HSEsol gives YSc₂InN₄ (I4/mmm) a calculated smallest direct gap of 1.715 eV.

GW (G0W0 from PBE) gives SnSiC₂ (P4̄m2) (+0.5% biaxial strain in the (100) plane) a calculated smallest direct gap of 2.607 eV.

HSE06@PBE predicts that B1 LiCl (-1% biaxial strain in the (001) plane) has a calculated smallest direct gap of 7.829 eV. Experiment gives unstrained LiCl (rock salt, Fm-3m) a band gap of 9.4 eV (mostly low-temperature values).

PBE+D3 gives H-LaBO₃ (P2₁/m) (+2% uniaxial strain along [001], other dimensions held) a calculated smallest direct gap of 4.290 eV.